Computed values

CdVO3 [Pnma], neutral O vacancy (1-fold site), 40-atom cell by r2SCAN+D3(BJ) -> calculated widest gap near the Fermi level 0.800 eV, calculated gap between filled and empty levels 0.800 eV
B4N3P [Amm2], neutral missing B atom (VB) (next to 2 N), relative to the pure elements, supercell of 64 atoms by MACE-MPA-0 (machine-learned potential) -> formation energy 0.2 eV
Ti6VMoC4 (titanium vanadium molybdenum carbide) [R3m], neutral missing C atom (Va(C)) (next to 6 Ti), supercell of 24 atoms by DFT-HSE06 -> density of states within about 0.4 eV of the Fermi level 0.595 states/eV per atom
ordered Cd0.8Zn0.2Te [I-4], (100) facet, 20.2 Å thick film by DFT-HSE06 -> calculated band gap 1.5 eV [experiment: Cd0.8Zn0.2Te (alloy, F-43m): optical gap = 1.57 eV (300 K, transmission cut-on energy, optical transmission)]
Cu2CoBr4 (copper cobalt bromide) [I-42m], (101) facet, 9.9 Å thick film by r2SCAN+rVV10 -> net magnetic moment 0.4 μB per atom
Ti2TaCo3 [Imma], (001) surface, 5.9 Å film by DFT-PBEsol -> work function 4.2 eV
Ag3PS4 [Pmn2_1], Ir replacing P (IrP), site fraction 1/4 by DFT-PBEsol -> substitution energy 1.8 eV
γ-Nb4N3 [I4/mmm], Ce replacing Nb (CeNb) (4-fold site), 25% Ce doping by DFT-PBEsol -> density of states within about 0.4 eV of the Fermi level 0.828 states/eV per atom
Nb3Au intermetallic [Pm-3n] by AM05 -> density of states within about 0.4 eV of the Fermi level 1.188 states/eV per atom
Co2Cu5Al5 [P3m1], Pt substituting for Co (next to 6 Al and 6 Co), 25% Pt by WC -> density of states within about 0.4 eV of the Fermi level 0.501 states/eV per atom, spin polarisation near the Fermi level -21.88 %, net spin moment of the cell 2.445 μB, largest spin moment on one atom 0.981 μB
Hf2Ta2C3 (hafnium tantalum carbide) [R3m], (11-20) facet, 6.4 Å thick film by PET-OMAD-S (machine-learned potential) -> surface energy 3.2 J/m²
Mg7Sc [Fm-3m] by r2SCAN+SOC -> density of states within about 0.4 eV of the Fermi level 0.684 states/eV per atom